Within DFT (PBEsol), Ca5MgGe2O2 in Imm2 (remark: doubtful: the cell and its end members may not have kept one structure) is found to have a ΔH_mix relative to Ca3GeO (Imma) and Mg3GeO (Imma) of 9.033 meV per atom.